First-principles data

crystal & symmetry & method & result \\
\hline
hexagonal KPZn & P6$_3$/mmc, hexagonal & r²SCAN & r2SCAN electronic dielectric constant 6.85 \\
NaAs & P212121 & r²SCAN & V/N 24.1 A^3/atom \\